Calculated properties

RPBE run on diffusion of the pair of substitutional P and a vacancy on Si sites along the coincidence interface of tetragonal MoSi2(110) with N-terminated TiN(111), 4:9 heterointerface supercell, azimuthal angle 0.1°, misfit strain of 0.9% and 0.6% accommodated in TiN (remark: the same calculation in r2SCAN missed its lab check; an idealized interface) finished: energy barrier to migration along [-111] = 1.88 eV, in-plane hopping barrier perpendicular to [-111] = 1.88 eV, lowest activation energy for migration along the boundary minus that in the bulk = 1.11 eV, migration barrier in the easiest direction minus the bulk's, plus the segregation energy = -0.07 eV
PBEsol run on adatom of silicon on the Si-terminated (001) facet of the C11b phase of WSi2, most stable bulk-truncated termination (remark: the same calculation in r2SCAN missed its lab check on pure metals' adatoms; this ideal face wouldn't be stable in equilibrium) finished: migration energy barrier = 1.11 eV
PBEsol run on substitutional W–V_Rh pair diffusion along the Σ3 (111)[1-10] symmetric tilt grain boundary in CsCl-type RhAl (remark: not checked against measurements; a path might leave an antisite behind) finished: energy barrier to migration along [1-10] = 2.66 eV, energy barrier to migration along [11-2] = 2.66 eV, lowest activation energy for migration along the boundary minus that in the bulk = -1.08 eV, migration barrier in the easiest direction minus the bulk's, plus the segregation energy = -1.95 eV
PBEsol on r2SCAN geometries run on Ni3Si (Pm-3m), Zn migration by the interstitial mechanism (remark: not checked against measurements) finished: migration barrier within the (001) plane = 0.71 eV, migration barrier in all three dimensions = 1.28 eV, dissolution energy of Zn at the rate-limiting saddle point (reference: bulk zinc) = 4.59 eV, relative energy of the true interstitial configuration, referenced to the most stable configuration with the atom on a host site = 0.58 eV, diffusion barrier between interstitial sites, excluding paths that rest on a host atom's site = 1.06 eV
RPBE on r2SCAN geometries run on tetragonal IrO2 (P42/mnm, No. 136), vacancy-mediated molybdenum diffusion, occupying the Ir lattice site, associated with a missing Ir atom (remark: not checked against measurements; a lower path may be missing; activation energies built on it missed their lab check) finished: migration barrier in all three dimensions = 4.83 eV, highest transition-state energy among the impurity hops, referenced to the ground-state impurity–vacancy complex = 4.43 eV
r2SCAN run on cubic AsB, Be_i diffusion, path: the lowest for long-range travel, charge +2 (remark: not checked against measurements) finished: migration energy barrier = 1.22 eV, volume of migration, defined as +∂Em/∂p = 2.7 Å3, dE_m/dε for in-plane biaxial strain, (001) plane (ε > 0 in tension) = -36 meV/%, min. dE_m/dε over orientations (uniaxial stress ∥ [110], tensile ε > 0) = -27 meV/%, upper limit over orientations of the slope of hopping barrier versus tensile strain, uniaxial loading along [110] = -9 meV/%
PBEsol on r2SCAN geometries run on cubic CHf (Fm-3m, No. 225), vacancy-mediated cobalt diffusion, occupying the Hf lattice site, associated with a missing Hf atom (remark: not checked against measurements; a lower path may be missing; activation energies built on it missed their lab check) finished: migration barrier in all three dimensions = 4.05 eV, highest transition-state energy among the impurity hops, referenced to the ground-state impurity–vacancy complex = 3.33 eV
PBEsol run on substitutional Ge–V_Ru pair diffusion along the Σ3 (111)[1-10] symmetric tilt grain boundary in CsCl-type RuAl (remark: not checked against measurements; a path might leave an antisite behind) finished: energy barrier to migration along [1-10] = 2.26 eV, energy barrier to migration along [11-2] = 2.26 eV, lowest activation energy for migration along the boundary minus that in the bulk = -0.26 eV, migration barrier in the easiest direction minus the bulk's, plus the segregation energy = -1.83 eV